First-principles data

Compound & Symmetry & Functional & Result \\
\hline
Cu$_6$Zn$_3$Sn$_3$Se$_4$S$_8$ & Cm & the study of doping limits (r2SCAN, against HSE06's band edges) & n-type doping limit below the CBM 0.39 eV; p-type doping limit relative to the valence band maximum 0.07 eV \\
MgCd$_2$S$_3$ & Cmc2$_1$ & the study of doping limits (r2SCAN, against HSE06's band edges) & n-type doping limit below the CBM -0.54 eV; p-type doping limit relative to the valence band maximum 0.15 eV \\
Mg$_2$Zr$_5$O$_{12}$ & P$\bar{1}$ & the study of doping limits (r2SCAN, against HSE06's band edges) & n-type doping limit below the CBM 0.72 eV; p-type doping limit relative to the valence band maximum 2.38 eV \\
Ga$_4$SnSb$_2$Te & I$\bar{4}$2m & the study of doping limits (r2SCAN, against HSE06's band edges) & n-type doping limit below the CBM 0.36 eV; p-type doping limit relative to the valence band maximum 0.10 eV \\
GaSb (gallium antimonide) & - & the study of doping limits (r2SCAN, against HSE06's band edges) & n-type doping limit below the CBM -0.27 eV; p-type doping limit relative to the valence band maximum -0.84 eV \\
Ba2GeP2 & P21/c & the study of doping limits (r2SCAN, against HSE06's band edges) & n-type doping limit below the CBM -0.506 eV; p-type doping limit relative to the valence band maximum -0.15 eV \\
orthorhombic MgSiN2 & Pna21 & the study of doping limits (r2SCAN+rVV10, against HSE06's band edges) & n-type doping limit below the CBM 0.83 eV; p-type doping limit relative to the valence band maximum 0.63 eV \\
Ga$_2$TeS$_2$ & I4$_1$md & the study of doping limits (r2SCAN, against HSE06's band edges) & n-type doping limit below the CBM 0.43 eV; p-type doping limit relative to the valence band maximum 0.07 eV \\
AgZnGaTe3 & Cm & the study of doping limits (r2SCAN, against HSE06's band edges) & n-type doping limit below the CBM 0.33 eV; p-type doping limit relative to the valence band maximum -0.21 eV; lower of the two doping limits, each measured into the gap from its band edge -0.21 eV \\
Pd$_3$P$_2$S$_8$ (palladium thiophosphate) & P$\bar{3}$m1 & the study of doping limits (r2SCAN+rVV10, against HSE06's band edges) & n-type doping limit below the CBM 0.20 eV \\
Mg$_3$BiSb & P3m1 & the study of doping limits (r2SCAN+rVV10, against HSE06's band edges) & n-type doping limit below the CBM -0.39 eV \\
PoO$_2$ (polonium dioxide) & Pbca & the study of doping limits (r2SCAN, against HSE06's band edges) & n-type doping limit below the CBM 0.70 eV; p-type doping limit relative to the valence band maximum 1.11 eV \\
Sr$_3$Ga$_2$As$_4$ & C2/c & the study of doping limits (r2SCAN+rVV10, against HSE06's band edges) & n-type doping limit below the CBM 0.07 eV; p-type doping limit relative to the valence band maximum -0.56 eV \\
LN-type zinc metastannate & - & the study of doping limits (r2SCAN, against HSE06's band edges) & n-type doping limit below the CBM -0.87 eV; p-type doping limit relative to the valence band maximum 1.81 eV \\
Ba2(O2)F2 & C2/m & the study of doping limits (r2SCAN+rVV10, against HSE06's band edges) & n-type doping limit below the CBM 3.01 eV; p-type doping limit relative to the valence band maximum 0.64 eV \\
Ca$_2$SeI$_2$ & R$\bar{3}$m & the study of doping limits (r2SCAN+rVV10, against HSE06's band edges) & n-type doping limit below the CBM -0.79 eV; p-type doping limit relative to the valence band maximum 0.52 eV \\